First-principles data

With PBEsol, we obtain for orthorhombic Co3Pt2PdNi2 in Pmmm, no. 47 (under uniaxial strain of +2.4% in the [001] direction) a volume of 12.3 Å³/atom.
With PBEsol, we obtain for hexagonal ZrTaSi in P-62m, no. 189 a volume of 17.5 Å³/atom.
Calculations on Ta2W3N5 in Amm2 (+2% biaxial strain in the (001) plane) with PET-OMat-S (machine-learned potential) yield a volume of 10.9 Å³/atom.
Calculations on tetragonal SrCu2SiS4 in P-421m, no. 113 with PBEsol yield a volume of 20.4 Å³/atom.
With PBEsol, we obtain for orthorhombic Fe5PdNi6 in Cmmm, no. 65 (under uniaxial strain of -4.5% in the [100] direction) a volume of 11.0 Å³/atom.
Calculations on tetragonal GaAl4As2Sb3 in I-4m2, no. 119 ((001) in-plane biaxial strain of -0.5%) with HSE06 yield a volume of 26.5 Å³/atom.
Calculations on TiTaMo5 in Fmm2 with PBEsol yield a volume of 15.6 Å³/atom.
Calculations on monoclinic Ca3TaO6 in C2/m, no. 12 ((100) in-plane biaxial strain of +3%) with r2SCAN yield a volume of 14.1 Å³/atom.